First-principles data

## Ca3Fe2C2H [I-4m2]
DFT-r2SCAN results
formation energy: 0.0 eV/atom

## La2NiSnS6 [P2_1/c]
r2SCAN+rVV10 results
maximum magnetic moment on an individual atom: 1.41 Bohr magnetons
saturation magnetization: 0.00 T
magnetic energy difference ΔE = E_other − E_FM (lowest-energy other order): -4 meV per magnetic atom

## Cu2VO3 [P-1]
r2SCAN+U results
total magnetic moment per atom: 0.0 μB/atom

## Nb2SeS2 [C2221]
r2SCAN+rVV10 results
crystal density: 5.71 g/cm^3
energy relative to the most stable decomposition products: 5 meV atom⁻¹
energy of cohesion: 5.73 eV/atom

## WCu3 [P-1]
DFT-r2SCAN results
crystal density: 12.16 g/cm^3
energy relative to the most stable decomposition products: 53 meV atom⁻¹
energy of cohesion: 4.86 eV/atom
Fermi-level density of states: 0.33 per eV per atom

## SrFe12O19 [P63/mmc]
DFT-r2SCAN results
r²SCAN-calculated μ_0M_s: 0.67 T
magnetocrystalline anisotropy field from self-consistent r2SCAN calculations: 1.5 T
upper bound on (BH)_max from self-consistent r2SCAN: 90 kJ/m³
κ (magnetic hardness, r2SCAN, self-consistent): 1.04

## PtIr2O6 [P4_2/mnm]
DFT-r2SCAN results
absolute value of the spin polarization at E_F: 17 %

## NbVCo [Imma]
DFT-PBEsol results
shear elastic modulus: 93 GPa
Young's modulus: 245 GPa

## BiIr2O7 [P2_1/c]
r2SCAN+rVV10 results
formation energy: -0.9 eV/atom

## W4Tc [P4_2/mmc]
DFT-r2SCAN results
atomic volume: 16 Å³ per atom

## Fe2Nb4O13 [C2/m]
DFT-r2SCAN results
shear elastic modulus: 54 GPa
Young's modulus: 146 GPa

## ZrAs2Se5 [P-3m1]
r2SCAN+rVV10 results
calculated smallest direct gap: 0.82 eV

## TiAg5Hg [P4mm], spin polarization neglected
DFT-r2SCAN results
atomic volume: 18 Å³ per atom

## La2ScNiPt2C4 [Pm]
DFT-r2SCAN results
formation energy: -0.5 eV/atom

## NiAgZnBi2 [P1]
r2SCAN+rVV10 results
crystal density: 9.48 g/cm^3
energy relative to the most stable decomposition products: 54 meV atom⁻¹

## Ga3SbTe3 [R3m]
r2SCAN+rVV10 results
B_0: 41 GPa